Simulation summary

WC predicts that tetragonal ordered Zr0.25Ti0.75Cu in P4mm has a DOS near E_F (about ±0.2 eV) of 0.640 states/eV per atom.

DFT-r2SCAN predicts that orthorhombic Ti5Ge in Cmmm has a DOS near E_F (about ±0.2 eV) of 0.958 states/eV per atom.

HSE12 predicts that hexagonal YScB4 in P6/mmm has a DOS near E_F (about ±0.2 eV) of 0.205 states/eV per atom, a VRH shear modulus G of 192.9 GPa, a modulus of elasticity (Hill average) of 430.4 GPa, an elastic stiffness coefficient c11 of 463.9 GPa, an elastic stiffness coefficient c12 of 42.71 GPa and an elastic stiffness coefficient c13 of 67.74 GPa.

r²SCAN+rVV10 gives hexagonal Y2Ni2Te in P-6m2 a DOS near E_F (about ±0.2 eV) of 1.094 states/eV per atom.

rVV10 predicts that tetragonal ScZr2Al in P4/mmm has a DOS near E_F (about ±0.2 eV) of 1.005 states/eV per atom.

DFT (LDA) predicts that monoclinic Cu2HgSnSe3Te in Cm (-1.5% biaxial (010) strain at constant perpendicular cell length) has a DOS near E_F (about ±0.2 eV) of 0.071 states/eV per atom, a strain energy E_s of 4.864 meV/atom and a mean biaxial stress (tension positive) of -2.216 GPa.

DFT-PBEsol predicts that hexagonal CaY3 in P-6m2 has a DOS near E_F (about ±0.2 eV) of 1.860 states/eV per atom, a mean magnitude of the group velocity on the Fermi surface of 1.648 10⁵ m/s, a polarization-averaged intraband plasma energy of 2.054 eV, an unscreened plasma energy in the basal plane of 2.072 eV, a Drude plasma energy ħω_p along the c axis of 2.017 eV and a bulk resistivity × MFP, directional mean of 23.00 10⁻¹⁶ Ω m².

DFT-r2SCAN predicts that monoclinic V2TaC2 in C2/c has a DOS near E_F (about ±0.2 eV) of 0.512 states/eV per atom.

DFT-PBEsol gives hexagonal ZrCu2Ga in P63/mmc a DOS near E_F (about ±0.2 eV) of 0.433 states/eV per atom, a VRH shear modulus G of 65.45 GPa, a modulus of elasticity (Hill average) of 170.5 GPa, an elastic stiffness coefficient c11 of 232.4 GPa, an elastic stiffness coefficient c12 of 109.0 GPa and an elastic stiffness coefficient c13 of 95.63 GPa.

GFN1-xTB (tight binding) gives trigonal NbMoS3Se in P3m1 ([11-20] axis strained uniaxially by -0.75%) (remark: doubtful: it relaxed to a cell whose proportions differ from the given one's by over 8%) a DOS near E_F (about ±0.2 eV) of 0.782 states/eV per atom, a strain energy E_s of 0.307 meV/atom and an axial stress under uniaxial loading (tensile positive) of -0.909 GPa.

DFT-r2SCAN predicts that orthorhombic Sn2Ge3C in Imm2 has a DOS near E_F (about ±0.2 eV) of 0.100 states/eV per atom, a VRH shear modulus G of 44.99 GPa, a modulus of elasticity (Hill average) of 111.4 GPa, a VRH Poisson's ratio of 0.238, a longitudinal acoustic velocity (polycrystalline average) of 4.735 km s⁻¹ and an aggregate shear-wave velocity V_S of 2.776 km s⁻¹.

DFT-r2SCAN gives tetragonal YC2 in I4/mmm a DOS near E_F (about ±0.2 eV) of 0.248 states/eV per atom and a mean magnitude of the group velocity on the Fermi surface of 9.624 10⁵ m/s.